Be<sub>2</sub>ZnSe<sub>3</sub> in Cc, under biaxial strain of +2.4% in the (001) plane; PET-OMat-S (machine-learned potential); elastic strain energy: 10.36 meV atom⁻¹; mean in-plane stress σ<sub>∥</sub> (positive = tensile): 3.436 GPa